Computed values

| formula | system | method | remark | activation energy from the adsorbed state [eV] | relative energy of the transition state (zero = separated reactants) [eV] | activation energy of the reverse reaction starting from the adsorbed products [eV] | maximum uphill energy along the full pathway through desorption, from any state to any later one [eV] |
|---|---|---|---|---|---|---|---|
| α-cristobalite SiO2(101) with 4.9 single Si-OH groups per nm² | reaction O-Fe(iPr-amd)* + HCOOH → O-Fe(O2CH)* + HiPr-amd (co-reactant's ligand exchange; following O-H* + Fe(iPr-amd)2 → O-Fe(iPr-amd)* + HiPr-amd; the grafted Fe is bonded to one O and one OH of the surface; iPr-amd = N,N'-diisopropylacetamidinato), 1.63 nm² supercell | HSE06-D3(BJ)//r²SCAN+rVV10 | r2SCAN+rVV10 missed its lab check on barriers; a lower path may exist | 0.12 | -0.60 | 0.56 | 1.34 |